DFT results

At the r²SCAN level, Pt₂Sb (Cmc2₁) shows a partial DOS of Pt 5d states at EF per eV and Pt atom of 0.36, a partial DOS of Sb 5s states at EF per eV and Sb atom of 0.094 and a partial DOS of Sb 5p states at EF per eV and Sb atom of 0.31.
According to r²SCAN+rVV10, Rb₂(OH)Br (P2₁/m) has a conduction-band effective mass of 0.41 m₀.
According to r²SCAN+rVV10, CsAgZnI₄ (P2₁/m) has a dNN(Zn–I) of 2.59 Å, a dNN(Ag–I) of 2.77 Å and a dNN(Cs–I) of 3.79 Å.
At the r²SCAN level, Ni₃In₂S₂ (R-3m) shows a Bader partial charge averaged over Ni sites of 0.04 e, a Bader partial charge averaged over In sites of 0.69 e and a Bader partial charge averaged over S sites of -0.76 e.
At the r²SCAN level, Sc₂Mg₃Hf₂ (Cmmm) (remark: elastically unstable) shows an elastic modulus c44 of -12.7 GPa, an elastic modulus c55 of 28.3 GPa and an elastic modulus c66 of 39.8 GPa.
At the r²SCAN level, La₂ScCo₉ (R-3m) shows a local magnetic moment on La of -0.30 μB and a local magnetic moment on Sc of -0.44 μB.
According to r²SCAN, Mg₄Ir₂SnSi (P-6m2) has a Si 3p electron count per atom (filled states) of 3.4 and a silicon 3p band centre (filled states only, Fermi level at zero) of -3.37 eV.
At the r²SCAN level, K5BiO5 (C2/c) shows a hole effective mass at 10° from [10−1] of 8.7 m₀.